First-principles data

Formula & Symmetry & System & Method & Remark & Result \\
\hline
Ca3Ni7Si2 & C2/m, #12 & substitutional Y impurity at the Ca site (16-fold site), 1 of 9 replaced & r2SCAN meta-GGA & - & near-Fermi-level density of states (DOS, window half-width ≈ 0.4 eV) 0.532 states/eV per atom \\
Ti3Pt5(1 1 0) slab & P4/mmm, #123 & 7.0 Å slab & HSE06 hybrid DFT & doubtful & near-Fermi-level density of states (DOS, window half-width ≈ 0.2 eV) 0.312 states/eV per atom \\
MgZnSSe & P63mc & (10-10) surface, 3.5 Å film & HSE06 hybrid DFT & - & nearest-neighbor distance averaged over all atoms 2.309 Å; film thickness (nucleus to nucleus) 2.578 Å; shortest interatomic distance d_min 2.246 Å \\
IrGa4Al & I4/mcm, #140 & substitutional Li impurity at the Ga site, 1 of 16 replaced & SOGGA & - & near-Fermi-level density of states (DOS, window half-width ≈ 0.4 eV) 0.364 states/eV per atom \\
YSiTe3 & - & sheet & HISS & - & ionization energy 6.54 eV \\
BeAg2GeSe4 & I-4 & As substituting for Se, 1 in 16 & DFT (PBEsol) & - & substitution energy 1.33 eV \\
LiRhS2 & P-3m1, #164 & - & r2SCAN meta-GGA & - & E_f -0.99 eV atom⁻¹ \\
Ti5Ni7 & P-3m1, #164 & substitutional Pd impurity at the Ni site (12-fold site), 1 of 21 replaced & r2SCAN+rVV10 & doubtful: it includes the strain energy of another functional's geometry & substitution energy 0.09 eV \\
Au2GeSb & R-3m & (11-20) surface, 7.9 Å film & HSE06 hybrid DFT & - & near-Fermi-level density of states (DOS, window half-width ≈ 0.2 eV) 0.375 states/eV per atom \\
ordered In1.5Al0.5NAs(0 1 0) slab & Cm, #8 & 7.3 Å slab & r2SCAN meta-GGA & - & calculated smallest direct gap 0.413 eV \\
MgAg2MnO4 & P2/m, #10 & neutral Mn vacancy defect, cell size N_atoms = 32 & TASK & doubtful: the moment doesn't fit the electron count, so bands are partly filled on this k-mesh & total magnetic moment per cell 7.147 μ_B; highest spin magnetic moment among all atomic sites 3.113 μ_B \\
pyrochlore Ca2Ru2O7 & - & - & optB88-vdW & - & near-Fermi-level density of states (DOS, window half-width ≈ 0.4 eV) 0.688 states/eV per atom \\